DFT results

When the (100) surface of SrCuSeF (space group P4/nmm) (d_slab = 4.0 Å) is calculated with r²SCAN, the valence band maximum below the vacuum level is 3.85 eV. We ran r2SCAN+SOC on the (11-20) surface of YInSe2 (space group R3m) (d_slab = 6.1 Å) and found that its valence band maximum below the vacuum level is 4.56 eV. We ran LDA on the (001) surface of RbAuSeS2 (space group C2/c) (d_slab = 13.7 Å) and found that its valence band maximum below the vacuum level is 4.98 eV. When a 2D form of Cu2CrS4 (space group I-42m) (1 layer thick) is calculated with optB88-vdW, the valence band maximum below the vacuum level is 5.51 eV. When the (100) surface of MgZnO2 (space group P-4m2) (d_slab = 8.1 Å) is calculated with HSE, the valence band maximum below the vacuum level is 6.54 eV. We ran BEEF-vdW on a sheet of H4NI (space group P4/nmm) (2 layers) and found that its valence band maximum below the vacuum level is 6.81 eV. When the (110) surface of SrCuMnSe3 (space group Cmcm) (d_slab = 3.7 Å) is calculated with r²SCAN, the valence band maximum below the vacuum level is 4.89 eV. We ran PBEsol+D3 on the (100) surface of GeO2 (space group Pnma) (d_slab = 4.8 Å) and found that its valence band maximum below the vacuum level is 7.22 eV. We ran HSE12 on the (11-20) surface of KTe (space group P63/mmc) (13.9 Å film) and found that its valence band maximum below the vacuum level is 4.44 eV. When a 2D form of BaV2F12 (space group P1) (1 layer thick) is calculated with rVV10, the valence band maximum below the vacuum level is 10.01 eV. When the (100) surface of BaSrSi (space group Pnma) (d_slab = 4.2 Å) is calculated with GGA-PBEsol, the valence band maximum below the vacuum level is 2.26 eV. We ran LDA on a 2D form of CuV2F12 (space group P-1) (2-layer-thick film) and found that its valence band maximum below the vacuum level is 8.23 eV.